Simulation summary

Compound & Space group & System & Functional & Remark & Formation energy [eV] \\
\hline
triclinic Cs2Ag2ZrS3Se & P1, #1 & neutral V_{Ag} (site 1 of 2), 36-atom supercell, referenced to the pure elements & GGA-PBEsol & - & 1.4 \\
Ag3BiSe4 & Pmn21 & neutral Se vacancy (site 1 of 3), 32-atom cell, from the pure elements & r²SCAN & doubtful: a reported test of magnetic order or of stability may not show what is said of it & -0.1 \\
Cd3Zn4Se7 & R3 & neutral Se vacancy (next to 1 Cd and 3 Zn), 28-atom cell, from the pure elements & HSE & - & 3.4 \\
tetragonal K3H2F & I4/mmm, #139 & neutral V_{H}, 30-atom supercell, referenced to the pure elements & HSE & doubtful: it includes the strain energy of another functional's geometry & 1.2 \\
trigonal IrAgCu2Al4 & P3m1, #156 & neutral Al_{Cu} (13-fold site), 32-atom supercell, referenced to the pure elements & PET-OMAD-S (machine-learned potential) & - & 0.3 \\
orthorhombic CaMg2Rh & Cmcm, #63 & neutral V_{Ca}, 32-atom supercell, referenced to the pure elements & PET-OMat-S (machine-learned potential) & - & 2.2 \\
monoclinic TeSe2 & C2, #5 & neutral V_{Se}, 24-atom simulation cell, Te-rich chemical potentials & LDA & doubtful: it includes the strain energy of another functional's geometry & 1.3 \\
monoclinic ordered In0.125Ga0.875As & Pm, #6 & neutral H_{i}, 32-atom supercell, referenced to the pure elements & r2SCAN+D3(BJ) & doubtful: it includes the strain energy of another functional's geometry & 1.8 \\
tetragonal Hf2Pd9Sn & P4/mmm, #123 & neutral Pd_{Hf}, 24-atom supercell, referenced to the pure elements & HSE & doubtful: it includes the strain energy of another functional's geometry & 3.8 \\
monoclinic Ti4PdS8 & C2/m, #12 & neutral Pd_{i}, 26-atom supercell, referenced to the pure elements & HSE & doubtful: it includes the strain energy of another functional's geometry & 0.1 \\
orthorhombic Hf2N & Pnnm, #58 & neutral N_{i}, 24-atom simulation cell, N-rich chemical potentials & GGA-PBEsol & - & -3.2 \\
tetragonal Ag4Cu3 & I4mm, #107 & neutral O_{i}, 35-atom simulation cell, Ag-rich chemical potentials & GGA-PBEsol & - & -0.2 \\
orthorhombic TaWMoP3 & Pmm2, #25 & neutral Ta_{i}, 48-atom supercell, referenced to the pure elements & SOGGA & doubtful: it includes the strain energy of another functional's geometry & 5.9 \\
trigonal ordered GaP0.75Sb0.25 & P3m1, #156 & neutral P_{i}, 32-atom supercell, referenced to the pure elements & SG4 & doubtful: it includes the strain energy of another functional's geometry & 1.6 \\
tetragonal Ta5Nb4Pd & P4/mmm, #123 & neutral Pd_{Nb} (8-fold site), 40-atom supercell, referenced to the pure elements & r²SCAN & - & -1.1 \\
trigonal BaSi2 & - & neutral Si_{Ba}, 27-atom simulation cell, Si-rich chemical potentials & PET-OMat-S (machine-learned potential) & - & 1.9 \\
tetragonal Ba2Au4ZnGe3 & P-4m2, #115 & neutral Zn_{Au} (site 2 of 3), 30-atom supercell, referenced to the pure elements & r²SCAN & - & 0.2 \\
tetragonal Hf2IrAl8 & P4/mmm, #123 & neutral C_{i}, 33-atom supercell, referenced to the pure elements & SevenNet-0 (machine-learned potential) & - & 0.9 \\
Fe5CoGe6 & P2/m & neutral Fe vacancy (site 2 of 4), 24-atom cell, from the pure elements & GGA-PBEsol & - & 0.9 \\
orthorhombic Cs2ZrO3 & Cmcm, #63 & neutral V_{O} (3-fold site), 36-atom supercell, referenced to the pure elements & MACE-MPA-0 (machine-learned potential) & - & 6.2 \\
monoclinic Ti2PtNiGe2 & Pm, #6 & neutral V_{Pt} (site 2 of 4), 48-atom supercell, referenced to the pure elements & HSE & doubtful: it includes the strain energy of another functional's geometry & 3.4 \\
monoclinic YAg5Al7 & C2, #5 & neutral V_{Ag} (next to 4 Ag and 6 Al), 26-atom supercell, referenced to the pure elements & GGA-PBEsol & - & 0.8 \\
hexagonal Sc3C2Sb & P63/mmc, #194 & neutral V_{C}, 36-atom supercell, referenced to the pure elements & r²SCAN & - & 0.0 \\
monoclinic Ge6S3Se2Te & Cm, #8 & neutral Te_{Se} (site 2 of 2), 36-atom supercell, referenced to the pure elements & PET-MAD-S 1.6 (machine-learned potential) & doubtful: it relaxed to a cell whose proportions differ from the given one's by over 8% & 0.4 \\